First-principles data

With optB88-vdW//rev-vdW-DF2, we obtain for on Rh(111), the step Rh(cyclo-CCHCHCHCH)(CO)$_2$(a) → Rh(CO)$_2$(a) + cyclo-CCHCHCHCH(a) (remark: this method puts whole depositions too far uphill; a ligand is bound by another atom than usual) a reaction energy (each species adsorbed separately) of 0.72 eV.
Calculations on a Zn atom (neighbours O at 1.90, 1.92 and 1.93 Å; H at 1.79 Å; nearest metal In at 2.94 Å; 1.79 Å from the defect) at interstitial H (charge -1; as H on metal; nearest metals Zn at 1.8 Å, In at 1.9 Å, In at 2.8 Å, Ga at 2.8 Å and In at 3.1 Å) in amorphous InGaZnO4 of low density (5.24 g/cm³) with r2SCAN meta-GGA (remark: not checked against measurements; a learned potential made the glass; usually not the lowest form at this charge; without the cell's charged background, about 0.2 eV higher per unit of positive charge; with the core hole its sign may differ) yield an initial-state Zn 1s binding-energy shift (relative to its element's mean in the defect-free film) of -0.06 eV and an initial-state Zn 1s binding-energy shift (relative to the same atom without the defect) of -0.10 eV.
Calculations on N at the Σ9 (114)[1-10] symmetric tilt grain boundary in fcc Cu (one solute atom per 1.08 nm²) with RPBE (remark: only its sign in r2SCAN was checked against measurements; the fracture surfaces are metastable) yield a Rice-Wang change in the work of separation per solute atom (negative if embrittling) (solute left where the cleavage finds it) of -0.37 eV.
Calculations on a two-atom system of uncharged S and Kr in free space (lowest electronic state found, spin-unrestricted) with scalar-relativistic LDA (remark: unlike r2SCAN's) yield a net number of unpaired spins (2.4 Å apart) of 0.00.
With DFT (PBEsol), we obtain for W in Im$\bar{3}$m, #229 (in tension along [100], other stresses relaxed) (remark: not checked against measurements) an engineering tensile strain at the peak stress of 15 %.
With HSE06 hybrid DFT, we obtain for B on Si's site next to Ga on Si's site in diamond cubic Si in Fd-3m (in its lowest form at each charge) (remark: the spin is unsure; it may have changed its form) a change in formation energy at -2% biaxial strain in the (001) plane in the most favourable orientation (charge 0) of -191 meV.
Calculations on CF$_3$Br⁻(g) → CF$_3$⁻(g) + Br(g) with ωB97M-V//ωB97X-D3(BJ) (remark: not checked against measurements) yield a dissociation energy at 0 K of 1.93 eV.
Calculations on a $\mathrm{H_{i}}$-$\mathrm{Ti_{Si}}$ pair in β-Si$_3$N$_4$ (charge 0, spin 1/2, about Cs symmetry, nucleus: Si with 4 N at 1.67 to 1.78 Å, 2.81 Å from the atom with the most spin) with r2SCAN on HSE06 geometries (remark: the isotropic part lacks core polarization) yield an isotropic ²⁹Si hyperfine coupling a of -40.9 MHz and an axial ²⁹Si hyperfine coupling b (A∥ = a + 2b) of -1.21 MHz.